Simulation summary

compound  symmetry  case  method  remark  result
α-quartz SiO2  P3221  Al on Si's site next to interstitial Cu, charge +1, C1 symmetry, local vibrational mode: the highest of 2, mostly of atoms other than the defect's Al, in a phonon gap  r2SCAN  its lab check passed, but had no case like this  vibrational frequency in the harmonic approximation 962 cm⁻¹
hafnium nitride  Fm-3m  Be solute, rich limits set by the pure elements or spontaneous vacancies, ignoring other compounds  r2SCAN  not checked against measurements  equilibrium interstitial diffusion activation energy Q in the Hf-rich limit, measured from its lowest-energy site 5.77 eV; equilibrium interstitial diffusion activation energy Q in the N-rich limit, measured from its lowest-energy site 5.81 eV
bare (111)-oriented aluminum surface  -  C atom (in C6H7; bonded to H and 2 C, and to Al of the surface; one of 4 alike) of reacted Pt(MeCp)Me3 (split into C3H9Pt (on Al) and C6H7 (on Al)), coverage 0.91 per nm²  r2SCAN on r2SCAN+rVV10 geometries  other products may be lower  net Bader charge of the carbon atom in the ground state -0.23 e; QTAIM charge of C in the presence of the core hole, including the hole's charge -1.33 e; increase in the adsorbate's Bader electron population with the core hole (an overestimate of the charge transfer) 0.57; full span of initial-state C 1s XPS shifts within the set of like atoms (highest − lowest) 0.13 eV
Ta4N3  I4/mmm  Al migration by the interstitial mechanism, vacancy-ordered rock-salt structure  r2SCAN  -  q_Bader(Al) at the transition state 0.89 e; local magnetic moment on Al in the transition state 0 μ_B; defect relaxation volume in the saddle-point configuration 21.0 Å^3; shortest Al-Ta interatomic distance at the saddle point 2.36 angstrom; shortest Al-N interatomic distance at the saddle point 2.83 angstrom
amorphous phase of In-Ga-Zn-O with 2:1:2 cation stoichiometry  -  nearest metal to an H on metal at interstitial H (charge -1)  HSE06 ΔSCF on r2SCAN geometries  not checked against measurements; a learned potential made the glass; some sites aren't minima in HSE06; some sites include a lasting rearrangement of the glass; most sites probably have a lower form  1σ scatter in ΔEB(In 3d) over 7 sites where the atom is In 0.21 eV
clean monoclinic HfO2(001) slab  -  surface Hf atom (bonded to 6 O, and to O of the adsorbate; 1.2 Å below the adsorbate-free surface's top heavy atom) beside intact adsorbed HCOOH, coverage 0.95 per nm²  HSE06 ΔSCF on r2SCAN+rVV10 geometries  its lab check passed, but had no case like this; the surface is metastable, as it has a lower form; its calibration, in a metal, may not carry over; at best metastable, as a reacted form is lower; a bond of the surface opens; less sure for a transition metal in a compound  Hf 4f7/2 binding energy (referenced to the vacuum level of the adsorbate-free surface, calibrated to one measured line) 22.25 eV
amorphous Al2O3 with 7.2 OH per nm²  -  N atom (bonded to C and Ta; accepting an H bond from O) of intact adsorbed Ta(NtBu)(NEt2)3, coverage 0.45 per nm²  HSE06 ΔSCF on r2SCAN+rVV10 geometries  not checked against measurements; one small patch, and a learned potential made the glass; the surface is metastable, as it has a lower form; at best metastable, as a reacted form is lower  core-level N 1s binding-energy shift (relative to N bonded to C and Ta in gaseous Ta(NtBu)(NEt2)3) -0.52 eV
bare AlN(10-10)  -  ordered monolayer of the carboxylic acid C7H5F9O2 (R-COOH → RCOO* + H*, R = 1H,1H,2H,2H-perfluorohexyl, H* on a surface anion), 2.59 molecules per nm², 2 per cell  rev-vdW-DF2  this kind of calculation missed its lab check  film thickness from the topmost atom of the uncoated substrate to the topmost atom of the monolayer, ignoring hydrogen 7.4 angstrom